Simulation summary

orthorhombic ordered Sn0.5Si0.5O2 (Cmmm, no. 65), shear strain of +3.6% between the [100] and [001] directions | PBE | E(ε) − E(0) 8.112 meV/atom | shear component of the stress tensor 7.055 GPa